formula  case  method  remark  result
the reaction Mo(CH2CHCH2)Cp(CO)2* → MoCp(CO)2* + CH2CHCH2* on Mo(111)  -  r2SCAN+rVV10//rev-vdW-DF2  this method puts whole depositions too far uphill  reaction energy with each species adsorbed separately -0.69 eV
the reaction Al(CH3)2I* → Al(CH3)2* + I* on Al/Cu-terminated η2-CuAl(001) (axes b < c < a)  -  optB88-vdW//rev-vdW-DF2  this method puts whole depositions too far uphill  reaction energy with each species adsorbed separately 0.05 eV
hydroxylated m-HfO<sub>2</sub>(001) with 7.6 bridging OH per nm²  reaction O-H* + O-Zr(C5H5)(NMe2)2* → (O)2Zr(C5H5)(NMe2)* + HNMe2 (later ligand exchange; following O-H* + ZrCp(NMe2)3 → O-Zr(C5H5)(NMe2)2* + HNMe2; the grafted Zr is bonded to two O and one OH of the surface), computational cell spanning 1.06 nm^2  rev-vdW-DF2//r2SCAN+rVV10  not checked against measurements  energy of the separated products relative to the initial state 0.16 eV; reaction energy at the most stable site found, to the separated products 0.06 eV; ΔE<sub>rxn</sub> to the adsorbed products, prior to product desorption -1.11 eV; energy cost of releasing the product molecule from the surface into the gas phase 1.28 eV
SiHCH<sub>3</sub>* → CH<sub>3</sub>* + SiH* on Si/Ti-terminated Ti<sub>5</sub>Si<sub>3</sub>(0001)  -  rev-vdW-DF2  not checked against measurements; the program warned about an electronic state  reaction energy with each species adsorbed separately -0.51 eV
In<sub>2</sub>O<sub>3</sub> glass  reaction In-O + CH3OH → In-OCH3 + H-O of one molecule with one In-O bond, one 2.24 Å bond, chosen for its low-lying saddle point, between the attacked In (bonded to 5 O) and the leaving O (bonded to 4 In, at 97°, 101° and 135° to the bond)  r2SCAN+rVV10  this method missed its lab check on reaction energies; a learned potential made the glass; other bonds change too; the search is unsure in glasses with a metal; the molecule falls apart with no barrier  Δ<sub>r</sub>E relative to the infinitely separated molecule and glass, negative if exoergic 1.64 eV
the reaction NH3* + Cl* → NH2* + HCl* on Al-terminated Ni2Al3(10-11)  -  rev-vdW-DF2  not checked against measurements  reaction energy with each species adsorbed separately 1.28 eV
surface reaction CH<sub>3</sub>OH* → CH<sub>2</sub>OH* + H* over Rh(211) in the presence of 1.7 adsorbed acac groups per nm²  1.78 nm² cell, acac: acetylacetonate  rev-vdW-DF2  not checked against measurements  reaction energy with each species adsorbed separately -0.09 eV
dissociation of adsorbed CH<sub>3</sub>CH(CH<sub>3</sub>)O into adsorbed CH<sub>3</sub>CH(CH<sub>2</sub>)O and H on Si/Ti-terminated C54 TiSi<sub>2</sub>(131) (a < b < c setting)  -  RPBE//rev-vdW-DF2  not checked against measurements  reaction energy with each species adsorbed separately 0.55 eV
amorphous Zn2SiO4  reaction Zn-O + H2 → Zn-H + H-O of one molecule with one Zn-O bond, at one 2.07 Å bond picked as typical, with the attacked Zn bonded to 5 O, and the leaving O to 1 Si and 3 Zn at angles of 96°, 117° and 121° to the bond  PBE0-D3(BJ) on r2SCAN+rVV10 geometries  the same calculation in r2SCAN+rVV10 missed its lab check on reaction energies; a learned potential made the glass; other bonds change too; the search is unsure in glasses with a metal; reducing the cations instead may be far more favourable  Δ<sub>r</sub>E relative to the infinitely separated molecule and glass, negative if exoergic 1.42 eV
hydrogen-passivated Ge(100)-2×1 surface with one hydrogen atom on each dimer atom  etch step (*Ge)2GeH2 + H(g) → (*Ge)GeH3 + *Ge• (H• breaking the Ge-Ge back bond; once the site has reacted with 1 H2), lateral cell size: 1.28 nm²  rev-vdW-DF2//r2SCAN+rVV10  not checked against measurements  ΔE<sub>rxn</sub> from isolated reactants to product -1.22 eV
chlorine-passivated Si(100)-2×1 surface with one chlorine atom on each dimer atom  etch step (*Ge)(*Si)SiCl2 + Cl(g) → (*Ge)SiCl3 + *Si• (Cl• breaking the Si-Si back bond; once the site has reacted with 1 Cl2; Ge in place of one of the site's Si neighbours), lateral cell size: 1.18 nm²  HSE06-D3(BJ)//r2SCAN+rVV10  not checked against measurements; includes the strain of a crowded layer; without the halogen atom's spin-orbit coupling  ΔE<sub>rxn</sub> (separated reactants → product, best site found) -2.54 eV
the reaction CH2C(CH2)NC* → CH2CCH2* + CN* on Ni-terminated δ-Ni2Si(100) (axes b < a < c) precovered with 7.6 Si per nm²  1.05 nm² cell  RPBE//rev-vdW-DF2  not checked against measurements  reaction energy with each species adsorbed separately 0.18 eV
clean Ta(110)  reaction TaCl5 → TaCl4* + Cl* (dissociative adsorption), 1.23 nm² simulation cell  r2SCAN+rVV10  not checked against measurements; other bonds change too  energy of reaction, from isolated reactants to product -6.58 eV
non-crystalline InGaZnO<sub>4</sub> with 6.9 surface OH per nm²  reaction O-SnBr3* + H2O → O-SnBr2(OH)* + HBr (co-reactant's ligand exchange; following O-H* + SnBr4 → O-SnBr3* + HBr; the grafted Sn is bonded to three O of the surface), 1.16 nm² simulation cell  rev-vdW-DF2//r2SCAN+rVV10  not checked against measurements; one patch of a glass that a learned potential made; other bonds change too  ΔE<sub>rxn</sub> from the separated reactants to the separated products 0.80 eV; energy change from separated reactants to products still adsorbed on the surface 0.44 eV; E<sub>des</sub> (product) 0.36 eV
H atom transfer from adsorbed CHNH<sub>2</sub> to the Al-terminated NiAl(100) surface, leaving CNH<sub>2</sub>*  -  RPBE//rev-vdW-DF2  not checked against measurements  reaction energy with each species adsorbed separately 0.71 eV
SrTiO<sub>3</sub> glass  reaction Sr-O + HF → Sr-F + H-O of one molecule with one Sr-O bond, for one 2.54 Å Sr–O bond giving a low product, where the attacked Sr has 7 O nearest neighbours and the leaving O has 1 Ti and 3 Sr at 100°, 104° and 146° to the bond  PBE0-D3(BJ) on r2SCAN+rVV10 geometries  the same calculation in r2SCAN+rVV10 missed its lab check on reaction energies; a learned potential made the glass; other bonds change too; the search is unsure in glasses with a metal; the molecule falls apart with no barrier; the attacked bond doesn't fully break  Δ<sub>r</sub>E relative to the infinitely separated molecule and glass, negative if exoergic -2.16 eV
the reaction CH3CH2I* → CH3CHI* + H* on Ir(111) precovered with 2.5 Me-amd per nm²  1.61 nm² cell, Me-amd: N,N'-dimethylacetamidinate  r2SCAN+rVV10//rev-vdW-DF2  not checked against measurements  reaction energy with each species adsorbed separately -0.57 eV
the reaction cyclo[CH2CH2CH2CHCH]* → cyclo[CH2CH2CHCHCH]* + H* on Al/Ru-terminated RuAl(110)  -  RPBE//rev-vdW-DF2  not checked against measurements  reaction energy with each species adsorbed separately -0.13 eV
Hf(CH<sub>3</sub>O)(CH<sub>3</sub>)* → Hf(CH<sub>3</sub>O)* + CH<sub>3</sub>* on Hf/N-terminated HfN(100)  -  optB88-vdW//rev-vdW-DF2  this method puts whole depositions too far uphill  reaction energy with each species adsorbed separately 0.94 eV
the reaction CH3CH(CH2)CH3* → CH3C(CH2)CH3* + H* on Al-terminated Al3Ta(110) precovered with 17.2 Al per nm²  1.4 nm² cell  optB88-vdW//rev-vdW-DF2  not checked against measurements; the surface itself rearranges  reaction energy with each species adsorbed separately 0.43 eV
the reaction cyclo[CH(SiCl)CHCHCHCH]* → cyclo[CH(Si)CHCHCHCH]* + Cl* on Ni/Si-terminated NiSi(010) (axes b < a < c)  -  RPBE//rev-vdW-DF2  not checked against measurements  reaction energy with each species adsorbed separately 0.17 eV
amorphous AlN  reaction Al-N + H2S → Al-SH + H-N of one molecule with one Al-N bond, mean over 3 typical bonds  rev-vdW-DF2 on r2SCAN+rVV10 geometries  the same calculation in r2SCAN+rVV10 missed its lab check on reaction energies; a learned potential made the glass; the search is unsure in glasses with a metal; many such bonds gave no path; at some sites the attacked bond doesn't fully break  Δ<sub>r</sub>E relative to the infinitely separated molecule and glass, negative if exoergic 3.83 eV
amorphous WO3  reaction W-O + NH3 → W-NH2 + H-O of one molecule with one W-O bond, at one 1.94 Å bond picked for a low transition state, with the attacked W bonded to 5 O, and the leaving O to 2 W at an angle of 105° to the bond  rev-vdW-DF2 on r2SCAN+rVV10 geometries  the same calculation in r2SCAN+rVV10 missed its lab check on reaction energies; a learned potential made the glass; other bonds change too; its cells are open ones, with large voids; the search is unsure in glasses with a metal; counted from a lower form of the glass  Δ<sub>r</sub>E relative to the infinitely separated molecule and glass, negative if exoergic -0.63 eV
amorphous SnO2  reaction Sn-O + H2O → Sn-OH + H-O of one molecule with one Sn-O bond, at one 2.22 Å bond picked as typical, with the attacked Sn bonded to 7 O, and the leaving O to 3 Sn at angles of 113° and 139° to the bond  r2SCAN on r2SCAN+rVV10 geometries  the same calculation in r2SCAN+rVV10 missed its lab check on reaction energies; a learned potential made the glass; other bonds change too; the search is unsure in glasses with a metal; the attacked bond doesn't fully break  Δ<sub>r</sub>E relative to the infinitely separated molecule and glass, negative if exoergic 1.02 eV
GaF3(01-12) at its fivefold site  ligand transfer F* + SiCl4 → Cl* + SiFCl3, which hands Cl to a top Ga atom (originally bonded to 5 F; already with 2 Cl in place of as many F), 2.01 nm² cell  rev-vdW-DF2//r2SCAN+rVV10  not checked against measurements; other bonds change too  reaction energy with products still adsorbed, relative to the separated reactants -0.77 eV
elementary step SiHF<sub>3</sub>* → SiHF<sub>2</sub>* + F* on the Si-terminated (210) surface of HfSi (cell with b < c < a)  -  optB88-vdW//rev-vdW-DF2  not checked against measurements  reaction energy with each species adsorbed separately -0.22 eV
low-cristobalite SiO<sub>2</sub>(101) with 4.9 single silanol groups per square nanometre  reaction O-La(C5H5)2* + O3 → O-La(C5H5)(C5H5O3)* (oxidant's insertion; following O-H* + LaCp3 → O-La(C5H5)2* + CpH; the grafted La is bonded to two O and two OH of the surface), 1.63 nm² simulation cell  RPBE//r2SCAN+rVV10  not checked against measurements  reaction energy ΔE, separated reactants → product, at the most favorable site found -0.13 eV
AlSb (110) surface, otherwise clean  reaction H* + H* → H2(g) (recombinative desorption) at two top atoms that face each other across a trough (Al-H and Sb-H), 1.61 nm² simulation cell  rev-vdW-DF2//r2SCAN+rVV10  not checked against measurements  E<sub>rxn</sub> to fully separated products -0.35 eV; reaction energy with products still adsorbed -0.41 eV; E<sub>des</sub> (product) 0.05 eV
reaction SiH4* → SiH3* + H* on Si-terminated PtSi(011) (axes b < a < c) precovered with 3.8 CH2CHCH2 per nm²  periodic surface cell of 1.58 square nanometres  r2SCAN+rVV10//rev-vdW-DF2  not checked against measurements  reaction energy with each species adsorbed separately -0.52 eV
otherwise clean 2×2 reconstruction of the InP(111)A face  reaction Cl* + H* → HCl(g) (recombinative desorption) at two bonded surface atoms (In-Cl and P-H), 1.80 nm² simulation cell  HSE06-D3(BJ)//r2SCAN+rVV10  not checked against measurements  E<sub>rxn</sub> to fully separated products 1.48 eV; reaction energy with products still adsorbed 1.08 eV; E<sub>des</sub> (product) 0.40 eV
H-covered Si(110)  reaction H* + H* → H2(g) (recombinative desorption) at two top atoms that face each other across a trough (Si-H and Ge-H), 1.25 nm² cell  r2SCAN+rVV10  not checked against measurements  E<sub>rxn</sub> to fully separated products 2.01 eV; reaction energy with products still adsorbed 1.99 eV; E<sub>des</sub> (product) 0.02 eV
dissociation of adsorbed CH<sub>3</sub>CH<sub>2</sub>CCHCCHCH into adsorbed CH<sub>3</sub>CHCCHCCHCH and H on the Co/Si-terminated CoSi<sub>2</sub>(110) surface  -  rev-vdW-DF2  not checked against measurements  reaction energy with each species adsorbed separately 0.06 eV